Calculated properties

HCN adsorbed on the Al-terminated NiAl(100) surface / rev-vdW-DF2 / shortest bond from adsorbate C to surface Al 2.03 Å / shortest bond from adsorbate N to surface Al 1.86 Å / C-H bond length within the adsorbate 1.10 Å / C-N bond length within the adsorbate 1.48 Å
GaAl7N8 (Cm), Nb on Ga's site, an ordered alloy / r2SCAN with HSE06 band edges (remark: such peaks were too low in GaN) / emission peak if radiative (hole capture at charge +1) 2.03 eV
Pt (Fm-3m), interstitial I, under 1 bar each of HI and H2, if no compound forms / r²SCAN (remark: not checked against measurements; run without spin, though r2SCAN would give the crystal moments; the small cell strains the interstitial, raising its energy) / log10 of the solubility in I atoms per host atom (100 °C) -107.0 / log10 of the solubility in I atoms per host atom (400 °C) -61.4 / log10 of the solubility in I atoms per host atom (800 °C) -40.2
BaF2 (Fm-3m), fluorite-type structure, in tension along [100], other stresses relaxed / r²SCAN (remark: past the first instability in r2SCAN) / transverse strain (along [010], at 47.5% tensile strain) -3.8 % / transverse strain (along [010], at 50% tensile strain) -3.2 % / transverse strain (along [010], at 52.5% tensile strain) -2.6 % / transverse strain (along [010], at 55% tensile strain) -1.8 % / transverse strain (along [010], at 57.5% tensile strain) -0.9 %
pristine GaN(10-10), recoil ejection of Ga from the surface, Ga sitting 0.82 Å below the top atom, 4-fold coordinated to substrate N, kicked straight out along the normal, lateral cell area 0.99 nm², 0 K / r2SCAN+rVV10 on r2SCAN geometries (remark: not checked against measurements) / frozen-atom removal energy (to take neutral Ga far away with every atom frozen) 10.90 eV
acetylacetone (enol) adsorbed on bare WC(0001), ending in W, adsorbed as the whole molecule, 1.14 per square nanometre / r2SCAN+rVV10 / net Bader charge on the adsorbate -1.34 e / work function change on adsorption -1.36 eV
cubic BAs (F-43m), Ca migration by the interstitial mechanism, path: the lowest for long-range travel, charge +2 / HSE (remark: not checked against measurements) / lowest principal value of the saddle's elastic dipole less the ground state's orientation average (positive if it expands the crystal) -16.9 eV / middle principal value of the saddle's elastic dipole less the ground state's orientation average (positive if it expands the crystal) 12.5 eV / highest principal value of the saddle's elastic dipole less the ground state's orientation average (positive if it expands the crystal) 12.5 eV
an extra W atom in amorphous SiO2, Fermi level at mid-gap / r²SCAN (remark: not checked against measurements; a learned potential made the glass; no lower charge was tried) / most stable charge state 1 e
LiF(100), reaction Li(OiPr)* → Li vacancy + Li(OiPr)(g) at a top Li atom (originally bonded to 5 F), 1.18 nm² cell / RPBE//r2SCAN+rVV10 (remark: not checked against measurements) / desorption energy of the etch product 2.47 eV
gas-phase ligand exchange between IrCl3 and Al(C2H5)3 to form Ir(C2H5)Cl2 and Al(C2H5)2Cl / ωB97X-D3(BJ) / Al-Cl distance (new bond in the second product) 2.11 Å / Al-Cl Mayer bond order (new bond in the second product) 1.14 / Hirshfeld charge on the Al in the second product 0.56 e
wurtzite BeO (P63mc), Ga on Be's site, charge -1 / r²SCAN / displacement of Ga from the lattice site 0.13 Å
gaseous Pt(CH3)2F4 / ωB97X-D3(BJ) / dipole moment 2.07 D
SiHI/HfSi(210) (Si termination, lattice parameters b < c < a) / rev-vdW-DF2 / shortest bond from adsorbate Si to surface Si 2.67 Å / shortest bond from adsorbate Si to surface Hf 2.68 Å / shortest bond from adsorbate H to surface Hf 2.09 Å / shortest bond from adsorbate I to surface Hf 2.95 Å / Si-H bond length within the adsorbate 1.58 Å / Si-I bond length within the adsorbate 2.75 Å
zinc-blende ZnS (#216), phosphorus substituting for sulfur (P_S), charge +3, C1 symmetry, atom: the defect's P, with 2 S and 2 Zn as neighbours / r²SCAN (remark: the defect has a further local mode, which wasn't calculated; the cell may be too small) / on-site force constant (stiffest axis, with all other atoms held) 15.0 eV/Å² / on-site force constant (middle axis, with all other atoms held) 12.2 eV/Å² / on-site force constant (softest axis, with all other atoms held) 9.35 eV/Å²
the gas-phase ligand exchange TiH3F + BH3 → TiH4 + BH2F / collision-limit rate theory on PW6B95-D3(BJ)//ωB97X-D3(BJ) (remark: not checked against measurements; no saddle was found, and the real rate may be far lower; the pair may be trapped as a complex) / log10 of an upper bound on the rate constant in cm³ molecule⁻¹ s⁻¹ (100 °C, high-pressure limit) -22.2 / log10 of an upper bound on the rate constant in cm³ molecule⁻¹ s⁻¹ (200 °C, high-pressure limit) -19.4 / log10 of an upper bound on the rate constant in cm³ molecule⁻¹ s⁻¹ (300 °C, high-pressure limit) -17.6 / log10 of an upper bound on the rate constant in cm³ molecule⁻¹ s⁻¹ (400 °C, high-pressure limit) -16.3
P on Ni's site in amorphous Ni60Nb40, mean over sites / RPBE on r2SCAN geometries (remark: not checked against measurements; a learned potential made the glass; only 2 sites gave a value; sites were chosen for an easy hop of the host's atom) / barrier to hop into a neighbouring Ni vacancy 0.20 eV
Co_2 on clean monoclinic WO3(001), putative global minimum, unreacted with the surface / GGA-PBEsol (remark: the same calculation in r2SCAN+rVV10 missed its lab check; may include a change of the surface itself; an atom lies within the surface) / binding energy per atom against isolated adatoms (positive if bound) -0.06 eV / energy to detach one atom as an isolated adatom -0.13 eV
N3≡Ga• dangling bond near the Al2SiO5/GaN(0001) interface, 0.9 Å into the GaN from interface 1, the Ga face, (0001), of GaN against Al2SiO5, total charge 0, reaction: Ga-H + H′2 → Ga-H′ + HH′ / RPBE (remark: one path at one site in one model; not checked against measurements) / forward barrier 0.93 eV / reverse barrier 0.64 eV / reaction energy (final less initial state) 0.29 eV
P21/c monoclinic phase of ZrO2 with Y dopants on 6.25% of cation sites and W co-dopants on 3.12%, unstressed, disorder represented by a single Zr29Y2WO64 quasirandom cell / LDA (remark: not checked against measurements) / shortest edge of the pseudocubic cell 5.095 Å / middle edge of the pseudocubic cell 5.191 Å / longest edge of the pseudocubic cell 5.244 Å
4H-SiC, fluorine–arsenic complex (F_C–As_Si), 4H polytype, +2 charge state, at the C site with 4 Si neighbors at 1.89 Å and the Si site with 4 C neighbors at 1.89–1.90 Å / r²SCAN (remark: such values missed their lab check) / initial-state Si 2p binding-energy shift from the perfect crystal (mean over 2 atoms 2.3 Å from the defect's centre) 1.79 eV / initial-state C 1s binding-energy shift from the perfect crystal (one atom 2.6 Å from the defect's centre) 1.22 eV / initial-state Si 2p binding-energy shift from the perfect crystal (one atom 2.7 Å from the defect's centre) 1.72 eV / initial-state C 1s binding-energy shift from the perfect crystal (one atom 2.7 Å from the defect's centre) 1.13 eV / initial-state C 1s binding-energy shift from the perfect crystal (one atom 2.8 Å from the defect's centre) 1.12 eV / initial-state C 1s binding-energy shift from the perfect crystal (mean over 2 atoms 3.0 Å from the defect's centre) 0.96 eV
SiH4* on Si-precovered Mo(321), 5.4 Si nm⁻², in-plane cell area 1.11 nm² / r2SCAN+rVV10//rev-vdW-DF2 (remark: the same calculation in rev-vdW-DF2 missed its lab check on clean surfaces; an adsorbed state may be short-lived; it may split as it lands) / adsorption energy (negative if bound) -1.76 eV
polar orthorhombic (Pca21) ZrO2 with In on 6.25% of the cation sites and compensating vacancies on 1.56% of the O sites, (111) film at -2% biaxial strain, one quasi-random Zr30In2O63 cell, lowest unconstrained path found for polarization reversal in 32 formula units / r2SCAN+rVV10 / volume per cation site (at the transition state) 33.64 Å³ / calculated band gap (at the transition state) 3.92 eV
hexagonal MoTe2, germanium substituting for molybdenum (Ge_Mo), chemical potentials referenced to the elemental phases / HSE (remark: not converged with the cell's size; a hybrid suits this metal reservoir poorly; not checked against measurements) / formation energy with Fermi level in mid gap 3.09 eV / most stable charge with Fermi level in mid gap 0.00 e / formation energy with Fermi level at valence band top (charge 0) 3.09 eV
ZrHfO4 (#7), silver substituting for hafnium (Ag_Hf), total magnetic moment 0 μB for q = -1 and 1 μB for q = -2 / HSE (remark: the host also self-traps holes; such energies were too low in their lab check) / vertical emission energy if radiative (hole capture at charge -2) 0.77 eV / vertical photoionization energy (hole release from charge -1) 2.92 eV